First-principles data

- unsupported 9-cation-layer slab model of the rutile (P42/mnm) GeO2 (001) surface, nothing adsorbed on either face: r²SCAN+rVV10 (remark: not checked against measurements) mean cation Bader charge in cation layer 1 (counted from the surface, mean of both faces) 2.38 e, mean cation Bader charge in cation layer 2 (counted from the surface, mean of both faces) 2.53 e, mean cation Bader charge in cation layer 3 (counted from the surface, mean of both faces) 2.58 e, mean cation Bader charge in cation layer 4 (counted from the surface, mean of both faces) 2.58 e, mean cation Bader charge in cation layer 5 (counted from the surface, mean of both faces) 2.59 e
- unsupported 6-cation-layer HfO2 (110) slab cleaved from the tetragonal P42/nmc phase, 1 adsorbed NH3 per face per 26 Å² surface unit cell, indices based on a 3.6 × 3.6 × 5.2 Å unit cell: r²SCAN+rVV10 (remark: not checked against measurements; the film left that phase as it relaxed, and what it became depends on the search) mean cation Bader charge in cation layer 1 (counted from the surface, mean of both faces) 2.60 e, mean cation Bader charge in cation layer 2 (counted from the surface, mean of both faces) 2.65 e, mean cation Bader charge in cation layer 3 (counted from the surface, mean of both faces) 2.65 e